Computed values

When Sr2LaWO6 (C2/m) (-1% (001) biaxial strain) is calculated with DFT (r2SCAN), the a-axis lattice constant is 10.03 Å, the cell parameter along the b axis is 5.885 Å, the lattice parameter c is 6.046 Å, the D_calc is 6.620 g cm⁻³, the ⟨dNN⟩ is 2.127 Å and the shortest bond length from W to its first coordination sphere is 1.969 Å.
When Sr2Bi2S7 (Imma) (at 2 GPa) is calculated with DFT (r2SCAN) (remark: doubtful: the cell's symmetry or starting geometry may have kept it from a lower structure), the a-axis lattice constant is 10.27 Å, the cell parameter along the b axis is 10.79 Å, the lattice parameter c is 10.25 Å, the D_calc is 4.785 g cm⁻³, the ⟨dNN⟩ is 2.640 Å and the shortest bond length from S to its first coordination sphere is 2.431 Å.
When KCaClBr2 (Cmcm) is calculated with DFT (PBEsol), the a-axis lattice constant is 4.209 Å, the cell parameter along the b axis is 13.92 Å, the lattice parameter c is 10.12 Å, the D_calc is 3.073 g cm⁻³ and the ⟨dNN⟩ is 2.860 Å.
We ran DFT (r2SCAN) on HfPd7 (Fm-3m) (at 1.5 GPa) and found that its a-axis lattice constant is 7.877 Å, its D_calc is 12.55 g cm⁻³, its ⟨dNN⟩ is 2.785 Å, its shortest bond length from Hf to its first coordination sphere is 2.785 Å, its maximum distance from Hf to its first-shell neighbors is 2.785 Å and its volume change is -0.777 %.